{"formula": "In₇P₅Sb₂", "sg": "P1", "case": "neutral missing P atom (site 4 of 5), 28-atom supercell, referenced to the pure elements", "xc": "PBEsol+D3", "remark": "doubtful: it includes the strain energy of another functional's geometry", "formation energy E_f [eV]": 2.38}
{"formula": "Co₄NiCu₃", "sg": "R3̄m", "case": "neutral missing Ni atom, 32-atom supercell, referenced to the pure elements", "xc": "DFT (PBEsol)", "formation energy E_f [eV]": 1.57}
{"formula": "BeZnSe2", "sg": "Pmc21", "case": "neutral Se vacancy (site 2 of 2), 32-atom cell, from the pure elements", "xc": "hybrid DFT (HSE06)", "formation energy E_f [eV]": 3.70}
{"formula": "Ti₂ZnSb₃", "sg": "P4̄m2", "case": "neutral missing Sb atom (5-fold site), 24-atom supercell, referenced to the pure elements", "xc": "MACE-MPA-0 (machine-learned potential)", "formation energy E_f [eV]": 2.59}
{"formula": "Nb₃SnS₆", "sg": "P6₃22", "case": "neutral antisite S on the Sn sublattice, 40-atom supercell, referenced to the pure elements", "xc": "mBEEF", "remark": "doubtful: it includes the strain energy of another functional's geometry", "formation energy E_f [eV]": 2.25}
{"formula": "FeRh₄", "sg": "I4/mmm", "case": "neutral interstitial N, supercell of 25 atoms, under rhodium-rich conditions", "xc": "DFT (PBEsol)", "remark": "not the ground state", "formation energy E_f [eV]": 0.21}
{"formula": "Ba₆HfO₈", "sg": "Fm3̄m", "case": "neutral interstitial O, 30-atom supercell, referenced to the pure elements", "xc": "DFT (LDA)", "remark": "doubtful: it includes the strain energy of another functional's geometry", "formation energy E_f [eV]": -0.80}
{"formula": "Rb₃LaCl₆", "sg": "R3̄", "case": "neutral antisite La on the Rb sublattice (site 2 of 2), 30-atom supercell, referenced to the pure elements", "xc": "DFT (PBEsol)", "formation energy E_f [eV]": 1.77}
{"formula": "ordered Ge₀.₅Si₅.₅C", "sg": "Cm", "case": "neutral missing Si atom (site 11 of 11), 28-atom supercell, referenced to the pure elements", "xc": "optB88-vdW", "remark": "doubtful: it includes the strain energy of another functional's geometry", "formation energy E_f [eV]": 2.21}
{"formula": "Cr₄AuGaC₂", "sg": "P6̄m2", "case": "neutral antisite Ga on the Cr sublattice (site 1 of 2), 32-atom supercell, referenced to the pure elements", "xc": "SevenNet-l3i5 (machine-learned potential)", "formation energy E_f [eV]": 1.58}
{"formula": "Ti₃TaRu₃Co", "sg": "P4mm", "case": "neutral missing Ru atom (next to 1 Co, 5 Ru, 4 Ta and 4 Ti), 32-atom supercell, referenced to the pure elements", "xc": "MACE-MPA-0 (machine-learned potential)", "formation energy E_f [eV]": 2.53}
{"formula": "LiSr₂AgO₄", "sg": "P4/mmm", "case": "neutral missing Sr atom, 32-atom supercell, referenced to the pure elements", "xc": "SevenNet-l3i5 (machine-learned potential)", "formation energy E_f [eV]": 7.15}